| crystal | symmetry | functional | result |
|---|---|---|---|
| CaIrIn$_3$ | Pnma | r²SCAN | mean atoms-in-molecules (AIM) charge on Ca 1.38 e; mean atoms-in-molecules (AIM) charge on Ir -1.50 e; mean atoms-in-molecules (AIM) charge on In 0.04 e |
| Ni$_8$Ge$_2$Si | C2/m | r²SCAN | mean atoms-in-molecules (AIM) charge on Ni -0.10 e; mean atoms-in-molecules (AIM) charge on Ge 0.16 e; mean atoms-in-molecules (AIM) charge on Si 0.47 e |
| ScMgAg | I4mm | r²SCAN | mean atoms-in-molecules (AIM) charge on Sc 1.24 e; mean atoms-in-molecules (AIM) charge on Mg 0.59 e; mean atoms-in-molecules (AIM) charge on Ag -1.84 e |
| Mg$_5$Al$_2$Sb$_6$ | Pbam | r2SCAN+rVV10 | mean atoms-in-molecules (AIM) charge on Mg 1.59 e; mean atoms-in-molecules (AIM) charge on Al 1.73 e; mean atoms-in-molecules (AIM) charge on Sb -1.90 e |
| SrEuH$_2$Br$_2$ | P4mm | r²SCAN | mean atoms-in-molecules (AIM) charge on Sr 1.55 e; mean atoms-in-molecules (AIM) charge on Eu 1.49 e; mean atoms-in-molecules (AIM) charge on H -0.72 e; mean atoms-in-molecules (AIM) charge on Br -0.80 e |
| AgTaO3 | R-3c | r²SCAN | mean atoms-in-molecules (AIM) charge on Ag 0.71 e; mean atoms-in-molecules (AIM) charge on Ta 3.07 e; mean atoms-in-molecules (AIM) charge on O -1.26 e |
| Mg$_8$Ir$_2$Cu | C2/m | r²SCAN | mean atoms-in-molecules (AIM) charge on Mg 1.47 e; mean atoms-in-molecules (AIM) charge on Ir -4.42 e; mean atoms-in-molecules (AIM) charge on Cu -2.95 e |
| CdSn$_3$I$_6$Br$_2$ | C2/m | r2SCAN+rVV10 | mean atoms-in-molecules (AIM) charge on Cd 0.90 e; mean atoms-in-molecules (AIM) charge on Sn 1.06 e; mean atoms-in-molecules (AIM) charge on I -0.47 e; mean atoms-in-molecules (AIM) charge on Br -0.62 e |
| Ca$_2$NiPtO$_6$ | P2$_1$/c | r2SCAN+U | mean atoms-in-molecules (AIM) charge on Ca 1.61 e; mean atoms-in-molecules (AIM) charge on Ni 1.40 e; mean atoms-in-molecules (AIM) charge on Pt 1.87 e; mean atoms-in-molecules (AIM) charge on O -1.08 e |
| MoGa$_4$ | Im-3m | r²SCAN | mean atoms-in-molecules (AIM) charge on Mo -0.09 e; mean atoms-in-molecules (AIM) charge on Ga 0.02 e |
| CaNi$_5$Zn$_7$ | Imm2 | r²SCAN | mean atoms-in-molecules (AIM) charge on Ca 1.36 e; mean atoms-in-molecules (AIM) charge on Ni -0.38 e; mean atoms-in-molecules (AIM) charge on Zn 0.07 e |
| Na$_4$BiInO$_6$ | C2 | r²SCAN | mean atoms-in-molecules (AIM) charge on Na 0.87 e; mean atoms-in-molecules (AIM) charge on Bi 2.49 e; mean atoms-in-molecules (AIM) charge on In 1.89 e; mean atoms-in-molecules (AIM) charge on O -1.31 e |
| HfZr$_2$Ir$_3$ | Immm | r²SCAN | mean atoms-in-molecules (AIM) charge on Hf 1.78 e; mean atoms-in-molecules (AIM) charge on Zr 1.74 e; mean atoms-in-molecules (AIM) charge on Ir -1.76 e |
| LiU$_2$O$_6$ | Pnn2 | r2SCAN+U | mean atoms-in-molecules (AIM) charge on Li 0.91 e; mean atoms-in-molecules (AIM) charge on U 2.96 e; mean atoms-in-molecules (AIM) charge on O -1.14 e |
| C$_6$H$_{14}$ClNO$_5$ | P2$_1$ | r2SCAN+rVV10 | mean atoms-in-molecules (AIM) charge on C 0.57 e; mean atoms-in-molecules (AIM) charge on H 0.31 e; mean atoms-in-molecules (AIM) charge on O -1.17 e; mean atoms-in-molecules (AIM) charge on N -1.16 e; mean atoms-in-molecules (AIM) charge on Cl -0.75 e |
| SrRh$_2$Ga$_2$ | P4/nmm | r²SCAN | mean atoms-in-molecules (AIM) charge on Sr 1.40 e; mean atoms-in-molecules (AIM) charge on Rh -0.95 e; mean atoms-in-molecules (AIM) charge on Ga 0.25 e |